{"formula": "O interstitial transport along the (111) twin in MnP-structured NiSi", "xc": "RPBE", "remark": "not checked against measurements; some host atoms leave their sites in the lowest form", "minimum migration barrier over directions, relative to the bulk value [eV]": 1.34, "migration barrier in the easiest direction minus the bulk's, plus the segregation energy [eV]": -0.42}
{"formula": "diffusion of the B interstitial or interstitialcy along the Σ3 (112)[1-10] symmetric tilt grain boundary in diamond-cubic Si", "case": "q = 0", "xc": "r2SCAN", "remark": "not checked against measurements; a filled level lies in the conduction band, so the defect's own charge may not be the cell's", "minimum migration barrier over directions, relative to the bulk value [eV]": 0.82, "migration barrier in the easiest direction minus the bulk's, plus the segregation energy [eV]": -0.46}
{"formula": "diffusion of the Al self-interstitial along the coincidence interface of NiAl(110) with Ta-terminated WC-type TaN(0001)", "case": "coincidence-site match of 13:20 surface cells, θ = 16.1°, TaN strain 1.5%, -0.6%", "xc": "RPBE", "remark": "the same calculation in r2SCAN missed its lab check; an idealized interface; a path might leave an antisite behind; the defect's lowest form includes an antisite, and might come apart", "minimum migration barrier over directions, relative to the bulk value [eV]": 1.30, "migration barrier in the easiest direction minus the bulk's, plus the segregation energy [eV]": -2.03}